DFT results

| formula | space group | case | functional | remark | result |
|---|---|---|---|---|---|
| Si–O bond cleavage in Si(OH)F2-OSi(OH)3 (SiO2 cluster model) by HF with H3PO4 in aqueous solution | - | 3 further explicit waters, etchant at 1 mol/L, its parts already together, associative path | r2SCAN-D4/SMD//B3LYP-D4 | this method missed its lab check; in ωB97M-V/SMD it lies below a neighboring minimum, so is no barrier from that side | relative Gibbs energy of TS2 (hydrogen transfer, 25 °C, separated reactants as zero) 21.7 kJ/mol |
| the second transition state in the aqueous cleavage of the Si-O bond of SiF3-OSn(OH)3 (a cluster model of a silicate of Sn) by HF with H3O⁺ | - | 3 further explicit waters, etchant at 1 mol/L, its parts already together, associative path; at this point: H transfer | ωB97M-V/SMD//B3LYP-D4 | - | Wiberg bond order between the central Si and the leaving O 0.66; intrinsic atomic orbital partial charge on the central silicon atom 2.05 e; partial charge on the leaving oxygen from intrinsic atomic orbital analysis -0.92 e |
| (CH3)2NNH2* → N(CH3)2* + NH2* over Ru(0001) precovered with acetylacetonate at 2.5 nm⁻² | - | 1.59 nm² cell, acac: acetylacetonate | rev-vdW-DF2 | this method missed its lab check on clean surfaces' barriers; the clean surface's cell may differ in width | coverage-induced shift of the transition-state energy from its clean-surface value, both relative to the gas phase 0.86 eV |
| bare m-ZrO2(-111) surface | - | Mo atom (bonded to O and 4 Cl, and to O of the surface) of intact adsorbed MoOCl4, coverage 0.75 per nm² | PBEsol ΔSCF on r2SCAN+rVV10 geometries | its lab check passed, but had no case like this; partly dissociated, with a bond stretched by over 18%; its calibration, in a metal, may not carry over; less sure, as electrons probably drifted into a level that the hole pulls down; functionals disagree widely; less sure for a transition metal in a compound | Mo 3d5/2 binding energy (referenced to the vacuum level of the adsorbate-free surface, calibrated to one measured line) 237.19 eV |
| Si44O66 model of amorphous SiOₓ with x = 1.5 | - | one Ar atom, at one cell's bottleneck, in a ring of 7 Si and 5 O atoms, centred 2.28 Å from the nearest atom of the undisturbed glass, closest contact Ar to O 2.66 Å, at the transition state | r2SCAN+rVV10 | the glass is a bond-switching model; the top is approximate, as no saddle converged | harmonic wavenumber ν̃ of the highest-frequency guest mode in a rigid glass matrix 260 cm^-1; harmonic wavenumber ν̃ of the 2nd highest guest mode in a rigid glass matrix 180 cm^-1 |
| Si(111), with one OH on each top Si atom | - | ordered monolayer of the aminosilane C16H37NSi (O-H* + R-SiMe2(NMe2) → O-SiMe2R* + HNMe2, R = dodecyl), 3.13 molecules per nm², 2 per cell | optB88-vdW on rev-vdW-DF2 geometries | this kind of calculation missed its lab check; such changes were mostly too negative; includes a rearrangement of the surface | Φ_coated − Φ_uncoated (step in E_vac at zero band bending) -0.34 eV |
| near-interface Si dangling bond with three O back-bonds at SiO2/Si-strained Si0.75Ge0.25(110) | - | 4.3 Å into the amorphous SiO2 from interface 2, total charge 0, reaction: Si-H + H2O → Si-OH + H2 | r2SCAN+rVV10 | one path at one site in one model; may include a change elsewhere in the stack; not checked against measurements | forward activation energy 0.87 eV; reverse activation energy 2.10 eV; energy change of the reaction (products minus reactants) -1.23 eV |
| IrAl3 | P6_3/mmc, No. 194 | isolated [10-10] wire in vacuum, 0.56 nm in diameter,, 12 atoms per repeat, as Al9Ir3 | PBEsol on rescaled r2SCAN geometries | partly reconstructed from the ideal cut | smeared DOS at EF (Fermi level inside the gap) 0.310 states/(eV atom) |
| the gas-phase protolysis SiH(CH3)3 + CH3C(O)OH → SiH(CH3)2(OC(CH3)(O)) + CH4 | - | - | ωB97X-D3(BJ) | - | length of the reacting Si–C bond in the first reactant 1.87 Å; Mayer bond index for the Si-C bond that reacts in the first reactant 1.11; atomic charge of Si in the first reactant from Hirshfeld population analysis 0.36 e; H–O bond length (reacting bond, second reactant) 0.97 Å; Mayer bond order (MBO) of the reactive H–O bond in the second reactant 0.95 |
| SiH3N(CH3)2(ads) → N(CH3)2(ads) + SiH3(ads) on NbSi2(10-12) (Si termination, Si precoverage 13.7 nm⁻²) | - | 1.53 nm² cell | harmonic transition-state theory on RPBE//rev-vdW-DF2 | the surface itself rearranges; the layer rearranges into a higher form than its reference, and a lower one may exist; the layer has a lower arrangement that the search missed | log10 kb (s⁻¹ per site, unit coverages) at 300 °C -1.8 |
| F loss from SiH2F2* to give SiH2F* and F* on the Si-terminated (210) facet of HfSi (axis convention b < c < a) | - | - | harmonic transition-state theory on r2SCAN+rVV10//rev-vdW-DF2 | the same calculation in rev-vdW-DF2 missed its lab check on barriers; no saddle, as the path falls straight to the products | log10 k_fwd (s⁻¹) at 200 °C 9.9; log10 k_fwd (s⁻¹) at 300 °C 10.4; log10 k_fwd (s⁻¹) at 400 °C 10.8; log10 kb (s⁻¹ per site, unit coverages) at 300 °C 9.9; log10 of the probability of reaction per surface impingement from the gas at 300 °C 0.0 |
| alpha-aluminium oxide | - | Y replacing Al next to Cl replacing O (Y(Al)–Cl(O)), charge 0, spin 1/2, about C1 symmetry, nucleus: O with 3 Al at 1.80 to 1.91 Å and 1 Y at 2.16 Å, 2.16 Å from the atom with the most spin | r2SCAN on HSE06 geometries | this charge is never the stable one; the sign means little, as η is near 1 | ¹⁷O quadrupole coupling constant -2.91 MHz |
| niobium subnitride | P-31m, No. 162 | F in an interstitial position (F(i)), under 1 bar of F2, if no compound forms | RPBE on rescaled r2SCAN geometries | not checked against measurements | log₁₀ solubility of F (F/host atomic ratio) at 100 °C -5.0; log₁₀ solubility of F (F/host atomic ratio) at 400 °C -4.9; log₁₀ solubility of F (F/host atomic ratio) at 800 °C -4.7 |
| wolfram | Im-3m, No. 229 | ordered alloy with Y substituting for 1 of 16 W atoms, neutral W15Y cell of symmetry Pm-3m, in tension along [100], other stresses relaxed | RPBE | - | σ_true at 1% tensile strain 3.31 GPa; σ_true at 2.5% tensile strain 7.96 GPa; σ_true at 5% tensile strain 14.6 GPa; σ_true at 7.5% tensile strain 19.3 GPa; σ_true at 10% tensile strain 22.3 GPa; σ_true at 12.5% tensile strain 23.8 GPa |
| first intermediate in the aqueous oxidation of the Si-H bond of SiF3-H by ClO⁻ | - | 3 further explicit waters, etchant at 1 mol/L, multistep oxidation; at this point: adduct | ωB97M-V/SMD//B3LYP-D4 | - | Wiberg bond order between the central Si and the leaving H 0.80; intrinsic atomic orbital partial charge on the central silicon atom 1.77 e; partial charge on the leaving hydrogen from intrinsic atomic orbital analysis -0.24 e; WBI of the newly formed Si–O bond 0.50 |
| amorphous In-Ga-Zn-O (In:Ga:Zn = 2:1:1) | - | Zn atom (bonded to 4 O; 2.62 Å from the defect) at interstitial H (charge -1; as a hydroxyl; nearest metals Zn at 2.6 Å, In at 2.7 Å, In at 3.0 Å, In at 3.1 Å and In at 3.1 Å) | r²SCAN | such values missed their lab check; a learned potential made the glass; metals trap two of the electrons, and in HSE06 such forms are almost never as stable as charge +1; includes a lasting rearrangement of the glass | ⁶⁷Zn NMR quadrupolar coupling parameter C_Q 18.3 MHz; quadrupolar asymmetry parameter ηQ 0.79 |
| amorphous In-Ga-Zn oxide (In:Ga:Zn = 2:1:2) | - | O atom (bonded to 1 Ga and 3 Zn; 2.43 Å from the defect) at an O vacancy holding one H (charge -1; as H on metal; the missing O was bonded to 2 In and 2 Zn; nearest metals In at 2.0 Å, Zn at 2.0 Å, In at 2.1 Å, Zn at 2.3 Å and Ga at 3.4 Å) | r²SCAN | not checked against measurements; a learned potential made the glass; it may ionize in a larger cell; metals trap two of the electrons, and in HSE06 such forms are almost never as stable as charge +1; without the cell's charged background, about 0.2 eV higher per unit of positive charge; with the core hole its sign may differ | initial-state ΔBE(O 1s) vs. the O mean in the defect-free film 0.39 eV; defect-induced initial-state shift in the O 1s binding energy of the same atom -0.20 eV |
| interstitial B at the Σ5 (210)[001] symmetric tilt grain boundary in CsCl-type NiAl | - | one B atom per 0.37 nm² of boundary, pulled along its normal at 0 K with the lateral lattice held, 88-site bicrystal 5.7 Å across at its narrowest with boundaries 14 Å apart, strain counted from the clean bicrystal's length | r²SCAN | - | distance between the Al-Ni neighbours that the load stretches most (at the highest stress) 3.21 Å; largest empty-sphere radius at the maximum stress, measured to nuclear centres 2.2 Å; max. lateral slip, neighbouring atoms, at peak stress 0.3 Å |
| WCl5 on a fluorinated bixbyite In2O3(111) slab with 3.4 F in bridging sites per nm² | - | coverage 0.56 per nm², intact | r2SCAN+rVV10 | partly dissociated, with a bond stretched by over 18%; the gap nearly closes, so it's sensitive to the cell and method; a bond of the surface opens | slab deformation energy 4.68 eV; E_def(adsorbate) 2.68 eV; interaction energy between the deformed adsorbate and the deformed surface -10.55 eV; nonlocal dispersion contribution to the adsorption energy -0.52 eV; ΔZPE of adsorption 0.03 eV; highest harmonic vibrational frequency of the adsorbate 396 cm^-1 |
| CdTe | F-43m | in compression along [110], other stresses relaxed | r²SCAN | past the first instability in r2SCAN | minimum phonon frequency over q-points commensurate with a small supercell at a compressive strain of 12% (excluding acoustic modes at Γ, imaginary given as negative) 0.55 THz; minimum phonon frequency over q-points commensurate with a small supercell at a compressive strain of 14% (excluding acoustic modes at Γ, imaginary given as negative) 0.28 THz; minimum phonon frequency over q-points commensurate with a small supercell at a compressive strain of 22% (excluding acoustic modes at Γ, imaginary given as negative) -1.24 THz |
| solid Bi(iPr)3 | - | molecular crystal, space group Pc, 2 formula units per primitive cell | r2SCAN-D4//rev-vdW-DF2 | the same calculation in rev-vdW-DF2 missed its lab check on differences between like compounds | ΔH_subl at T = 298 K 72.1 kJ/mol |
| OSG (SiCOH) with one methyl group per three Si atoms (modeled as Si30C10O55H30) | - | reaction Si-CH3 + H2S → Si-SH + CH4 of one molecule with one Si-CH3 bond, at one 1.84 Å bond picked for a low transition state, with the attacked Si bonded to 3 O and 1 C, and the leaving C to 3 H and 1 Si at angles of 111°, 111° and 111° to the bond | r2SCAN on r2SCAN+rVV10 geometries | barely checked against measurements; the glass is a bond-switching model; probably about 0.2 eV too low, to judge by coupled cluster on molecules | transition-state energy relative to the gas-phase molecule and pristine glass 2.31 eV; activation barrier ΔE‡ referenced to the molecule's most stable precursor state at the bond 2.46 eV |
| monoclinic hafnium dioxide | P2_1/c, No. 14 | vacant O site next to Sc replacing Hf (Va(O)–Sc(Hf)), charge 0, spin 1/2, on the O site with 3 Hf at a mean 2.08 Å, about C1 symmetry, nucleus: O with 2 Hf at 2.02 to 2.04 Å and 1 Sc at 2.12 Å, 3.65 Å from the atom with the most spin | HSE06 | - | isotropic ¹⁷O HFCC -9.09 MHz; axial component of the ¹⁷O hyperfine tensor, (A∥ − A_iso)/2 -2.40 MHz; ¹⁷O quadrupole coupling constant 0.84 MHz; electric field gradient asymmetry parameter 0.48; net spin within the atom's Voronoi cell 0.035 electrons; PAW-sphere s spin population of the atom 0.001 electrons |
| hexagonal gallium mononitride | - | P replacing N next to As replacing N (P(N)–As(N)), charge +1, C1 symmetry, local vibrational mode: the 3rd highest of 3, mainly a stretch of Ga-P, in a phonon gap | HSE06 at r2SCAN's lattice | its lab check passed, but had no case like this | harmonic wavenumber ν̃ 391 cm^-1 |